- Mn-Ru-Ga compound MnRu6Ga5 in Cmmm, orthorhombic: r²SCAN d ln M/d ln V 1.77, B 223 GPa
- tantalum iron germanide (Ta2Fe3Ge) in P63/mmc, hexagonal: r²SCAN d ln M/d ln V 1.86, B 191 GPa